Calculations on the surface reaction Rh(PF3)(ads) → Rh(ads) + PF3(ads) on Rh(111) (P precoverage 6.0 nm⁻²) (in-plane cell area 1.01 nm²) with RPBE//rev-vdW-DF2 (remark: the surface itself rearranges; the barrier may be too high, as the path starts above the reactants' lowest state) yield a reverse E_a relative to isolated adsorbed products of 0.91 eV.